DFT results

According to HSE06 hybrid DFT, Cl in an interstitial position in hafnon (hafnium orthosilicate) has a (-1/+1) defect level above the top of the valence band of 2.65 eV and a (-1/+1) defect level below the bottom of the conduction band of 4.58 eV.
According to HSE06 hybrid DFT, a C substitutional on O in AgVO3·H2O in Pnma, No. 62 (Wyck. 4c, x/a = 0.12, y/b = 0.25, z/c = 0.95) (remark: further charges may be stable) has a (+1/+2) defect level above the top of the valence band of 1.33 eV, a (+1/+2) defect level below the bottom of the conduction band of 2.00 eV, a (-1/+1) defect level above the top of the valence band of 1.94 eV, a (-1/+1) defect level below the bottom of the conduction band of 1.39 eV, a (-2/-1) defect level above the top of the valence band of 2.62 eV and a (-2/-1) defect level below the bottom of the conduction band of 0.72 eV.
At the HSE06 hybrid DFT level, a Mo substitutional on vanadium in columbite-type zinc metavanadate shows a (0/+1) defect level above the top of the valence band of 2.49 eV and a (0/+1) defect level below the bottom of the conduction band of 1.02 eV.
According to HSE06 hybrid DFT, an Ag-site vacancy in α-silver antimony sulfide in C2/c, No. 15 (4e (0, 0.49, 0.25)) has a (-1/+1) defect level above the top of the valence band of 0.23 eV and a (-1/+1) defect level below the bottom of the conduction band of 1.89 eV.
At the HSE06 hybrid DFT level, an O-site vacancy in calcium pyrotantalate in C2/m, No. 12 (Wyckoff 4i, at 0.43 0 0.71 in direct coordinates) shows a (-2/-1) defect level above the top of the valence band of 6.23 eV and a (-2/-1) defect level below the bottom of the conduction band of 0.02 eV.
At the r2SCAN+rVV10 with HSE06 band edges level, a Pr substitutional on Ba in Ba5Se4S in Immm, No. 71 (crystallographic site 2a located at 0, 0, 0) (remark: 4f levels left out) shows a (0/+1) defect level above the top of the valence band of 2.80 eV and a (0/+1) defect level below the bottom of the conduction band of 0.04 eV.
According to PBE0, the B–C complex (B(Si)–C(N)) in sinoite (disilicon dinitride oxide) (remark: B_Si–C_N can rearrange into a lower defect) has a (-1/0) defect level above the top of the valence band of 1.85 eV and a (-2/-1) defect level above the top of the valence band of 4.50 eV.
At the r2SCAN+rVV10 with HSE06 band edges level, F on S's site in KNdS2 in R-3m (remark: 4f levels left out) shows a (0/+1) defect level above the top of the valence band of 3.07 eV and a (0/+1) defect level below the bottom of the conduction band of 0.06 eV.
At the r2SCAN+rVV10 with HSE06 band edges level, a F substitutional on S in Cs2Ba3Cu2Sb2S10 in C2/m, No. 12 (crystallographic position 8j, x/a = 0.17, y/b = 0.26, z/c = 0.23) shows a (-1/+1) defect level above the top of the valence band of 0.86 eV, a (-1/+1) defect level below the bottom of the conduction band of 1.55 eV, a (-2/-1) defect level above the top of the valence band of 1.58 eV, a (-2/-1) defect level below the bottom of the conduction band of 0.83 eV, a (-3/-2) defect level above the top of the valence band of 1.73 eV and a (-3/-2) defect level below the bottom of the conduction band of 0.68 eV.
At the r2SCAN+rVV10 with HSE06 band edges level, a C substitutional on As in CdInAsS in R3m, No. 160 shows a (-1/0) defect level above the top of the valence band of 0.04 eV and a (-1/0) defect level below the bottom of the conduction band of 0.88 eV.
At the DD-RSH-CAM level, a Be substitutional on B in Ca5(BO3)3F in Cm, No. 8 (at (0.42, 0.3, 0.05) on the 4b Wyckoff position) shows a (-1/0) defect level above the top of the valence band of 2.93 eV and a (-1/0) defect level below the bottom of the conduction band of 5.42 eV.
According to HSE06 hybrid DFT, Cl on S's site in Sc4SeS5 in C2/m (site 4i at 0.34 0 0.67) has a (0/+1) defect level above the top of the valence band of 0.97 eV and a (0/+1) defect level below the bottom of the conduction band of 0.02 eV.
At the DD-RSH-CAM level, a Li substitutional on Sr in strontium tin sulfide (Sr2SnS4) in Ama2, No. 40 (at (0.25, 0.19, 0.46) on the 4b Wyckoff position) shows a (-1/+1) defect level above the top of the valence band of 1.32 eV and a (-1/+1) defect level below the bottom of the conduction band of 2.99 eV.
According to r2SCAN+rVV10 with HSE06 band edges, a F substitutional on Se in 4H-gallium(II) selenide (crystallographic site 2a located at 0, 0, 0.36) has a (0/+1) defect level above the top of the valence band of 0.71 eV, a (0/+1) defect level below the bottom of the conduction band of 1.15 eV, a (-1/0) defect level above the top of the valence band of 0.85 eV and a (-1/0) defect level below the bottom of the conduction band of 1.01 eV.
At the DD-RSH-CAM level, a N substitutional on O in Bi3(TeO6)(BO3) in P63, No. 173 (Wyck. 6c, x/a = 0.12, y/b = 0.58, z/c = 0.72) (remark: further charges may be stable) shows a (+2/+3) defect level above the top of the valence band of 1.09 eV, a (+2/+3) defect level below the bottom of the conduction band of 3.75 eV, a (0/+2) defect level above the top of the valence band of 1.60 eV, a (0/+2) defect level below the bottom of the conduction band of 3.24 eV, a (-1/0) defect level above the top of the valence band of 1.95 eV and a (-1/0) defect level below the bottom of the conduction band of 2.89 eV.
At the PBE0 level, C on N's site next to Sc on Al's site in wurtzite AlN in P63mc shows a (0/+3) defect level above the top of the valence band of 0.87 eV and a (-1/0) defect level above the top of the valence band of 2.55 eV.